formula  symmetry  case  theory  remark  result
Al2CuAgTi2  P-6m2  -  LDA  doubtful: it includes the strain energy of another functional's geometry  formation energy -0.24 eV/atom
Ta2Ti3Mn  R-3m  -  HSE06  -  density of states within about 0.2 eV of the Fermi level 0.647 states/eV per atom
SnNaAs  R3m  -  GGA-PBEsol  -  electron effective mass 0.26 m_e
B2PAs  P-4m2  at 12 GPa  GGA-PBEsol  -  volume 11.7 Å³/atom